Computed values

formula; symmetry; case; theory; remark; result
wurtzite GaN; P63mc; S on N's site next to interstitial N; HSE06 hybrid DFT; -; "donor level (0/+) above E_v 1.10 eV; donor ionization energy (0/+) 2.10 eV"
InAsF6; R-3; point defect V_F; HSE06 hybrid DFT; further charges may be stable; "donor level (0/+) above E_v 1.28 eV; donor ionization energy (0/+) 3.50 eV; acceptor ionization energy (−/0) 1.83 eV; acceptor level (−/0) below E_c 2.95 eV"
La2Si2O7; C2/m; interstitial H; HSE06 hybrid DFT; -; "transition level (−/+) above E_v 4.11 eV; transition level (−/+) below E_c 2.11 eV"
HgCdS2; Pmn21; point defect In_Cd; HSE06 hybrid DFT; -; "donor level (0/+) above E_v 1.24 eV; donor ionization energy (0/+) 0.00 eV"
C32H28F6N8O4Zn; P-1; point defect S_F, Wyckoff position 2i (0.5, 1.0, 0.66); r²SCAN+rVV10 with HSE06 band edges; -; "donor level (0/+) above E_v 1.80 eV; donor ionization energy (0/+) 3.47 eV; acceptor ionization energy (−/0) 2.21 eV; acceptor level (−/0) below E_c 3.06 eV"
Si2SeS3; Cm; point defect P_Si; HSE06 hybrid DFT; -; "donor level (0/+) above E_v 1.89 eV; donor ionization energy (0/+) 1.60 eV; acceptor ionization energy (−/0) 2.22 eV; acceptor level (−/0) below E_c 1.27 eV"
tetragonal rutile SnO2; -; Nb_Sn-V_Sn associate; r2SCAN meta-GGA; "Nb_Sn–v_Sn(+1) can rearrange into a lower defect; the host may rearrange around Nb_Sn–v_Sn(+1); the host may rearrange around Nb_Sn–v_Sn(0); Nb_Sn–v_Sn can rearrange into a lower defect"; donor level (0/+) above E_v 0.33 eV
Cs2NaErCl6; Fm-3m; point defect Er_Na; r²SCAN+rVV10 with HSE06 band edges; 4f levels left out; "double donor level (+/2+) above E_v 5.00 eV; double donor level (+/2+) below E_c 1.72 eV; donor level (0/+) above E_v 5.76 eV; donor ionization energy (0/+) 0.96 eV; acceptor ionization energy (−/0) 6.26 eV; acceptor level (−/0) below E_c 0.46 eV"